DFT results

crystal & system & functional & remark & result \\
\hline
7 atomic planes of B1 TaN(111), Ta-terminated, between MnP-type PtSi(010) electrodes & listed from the bottom up, matched at 1:4:1 surface cells, strained by up to 2.9%, each crystal's close-packed rows turned from the last one's by 15° then 15° & r2SCAN meta-GGA & an idealized interface; a layer is distorted or partly rebuilt & net Bader charge per unit area of the lower PtSi -5.2 e/nm²; σ$_{Bader}$(TaN) 10.3 e/nm²; net areal Bader charge of the upper PtSi layer -5.2 e/nm² \\
zinc-blende Si$_{0.5}$Ge$_{0.5}$ & point defect Fe$_\text{i}$, an ordered alloy, charge +1, spin 3/2, about C3v symmetry, nucleus: Si with 4 Ge at 2.40 Å, 4.58 Å from the atom with the most spin, mean of 6 alike & HSE06 hybrid DFT & the isotropic part lacks core polarization & eigenvalue of A(²⁹Si) closest to zero -1.29 MHz; ²⁹Si A-tensor principal component of second-largest magnitude -1.44 MHz; silicon-29 hyperfine interaction along the principal axis of strongest coupling -2.20 MHz \\